Simulation summary

| crystal | system | functional | remark | transition-state energy relative to the isolated neutral site and gas-phase NH3 [eV] |
|---|---|---|---|---|
| regular Si-Si bond site near the interface in model 3 of the SiO2/Si(001) stack | 1.6 Å into the Si from interface 1, total charge 0, reaction: Si-Si + NH3 → Si-NH2 + H-Si | r²SCAN | one path at one site in one model; more than one step, with one saddle converged; not checked against measurements | 2.72 |